At the optB88-vdW level, La2CoGa8 (P4/mmm) (+2% uniaxial strain along [100], other dimensions held) shows a near-Fermi-level density of states (DOS, window half-width ≈ 0.4 eV) of 0.440 states/eV per atom.
According to r²SCAN, PtMoO4 (P21212) has a near-Fermi-level density of states (DOS, window half-width ≈ 0.4 eV) of 0.532 states/eV per atom and a ΔE vs. P2/c order of 55.34 meV atom⁻¹.
According to r2SCAN+rVV10, ordered ZrS0.5Te1.5 (P-3m1, No. 164) has a near-Fermi-level density of states (DOS, window half-width ≈ 0.4 eV) of 0.215 states/eV per atom.
At the r2SCAN+SOC level, Sc4BiSe3 (P2/c, No. 13) shows a near-Fermi-level density of states (DOS, window half-width ≈ 0.4 eV) of 0.555 states/eV per atom.
At the r2SCAN+SOC level, VSn3Se8 (P-3m1, No. 164) shows a near-Fermi-level density of states (DOS, window half-width ≈ 0.4 eV) of 0.289 states/eV per atom, a largest local magnetic moment (spin contribution) of 1.717 μ_B and a largest absolute orbital contribution to an atom's magnetic moment of 0.046 μ_B.
At the HSE12 level, LiZrCoPb (P42/mmc) shows a near-Fermi-level density of states (DOS, window half-width ≈ 0.4 eV) of 0.328 states/eV per atom, a DOS spin polarization near EF of -19.98 % and a largest local magnetic moment (spin contribution) of 1.831 μ_B.
At the PBEsol level, Fe4B3 (C2/c, No. 15) (+1.5% shear strain between [001] and [010]) shows a near-Fermi-level density of states (DOS, window half-width ≈ 0.4 eV) of 0.685 states/eV per atom, a DOS spin polarization near EF of -31.00 %, a largest local magnetic moment (spin contribution) of 1.718 μ_B, a strain energy Es of 0.745 meV atom⁻¹ and a shear stress τ of 1.931 GPa.
At the BLYP level, AgCu2GaS4 (Pmn21, No. 31) (-1% uniaxial strain along [001]) shows a near-Fermi-level density of states (DOS, window half-width ≈ 0.4 eV) of 0.665 states/eV per atom.
At the PBEsol level, Pt2NiCu9 (Cmmm) (+4.5% biaxial strain in the (001) plane, other dimensions held) shows a near-Fermi-level density of states (DOS, window half-width ≈ 0.4 eV) of 0.659 states/eV per atom, a strain energy Es of 53.21 meV atom⁻¹ and an average in-plane stress (tensile positive) of 14.17 GPa.
According to PBEsol, Sr2PdGa3 (Fmmm, No. 69) has a near-Fermi-level density of states (DOS, window half-width ≈ 0.4 eV) of 0.674 states/eV per atom.
At the r²SCAN level, Y2Co6Al3B (P-6m2, No. 187) (-3% uniaxial strain along [0001]) shows a near-Fermi-level density of states (DOS, window half-width ≈ 0.4 eV) of 0.679 states/eV per atom and a largest local magnetic moment (spin contribution) of 0.785 μ_B.
According to HSE06, MgZrRuRh (F-43m, No. 216) has a near-Fermi-level density of states (DOS, window half-width ≈ 0.4 eV) of 0.426 states/eV per atom.
According to PBEsol, V3Se4 (P-1) (+2.25% uniaxial strain along [100], other dimensions held) has a near-Fermi-level density of states (DOS, window half-width ≈ 0.4 eV) of 0.629 states/eV per atom, a largest local magnetic moment (spin contribution) of 1.633 μ_B, a strain energy Es of 4.234 meV atom⁻¹ and a uniaxial tensile stress (negative in compression) of 3.427 GPa.
At the HSE12s level, Fe2CoNiGe8 (Immm, No. 71) (-1.6% biaxial strain in the (010) plane) shows a near-Fermi-level density of states (DOS, window half-width ≈ 0.4 eV) of 0.199 states/eV per atom, a DOS spin polarization near EF of -10.65 % and a largest local magnetic moment (spin contribution) of 1.999 μ_B.
According to LDA, Ir3Ge7-type molybdenum antimonide has a near-Fermi-level density of states (DOS, window half-width ≈ 0.4 eV) of 0.834 states/eV per atom.
At the LDA level, Hf6CN5 (C2/m, No. 12) shows a near-Fermi-level density of states (DOS, window half-width ≈ 0.4 eV) of 0.266 states/eV per atom.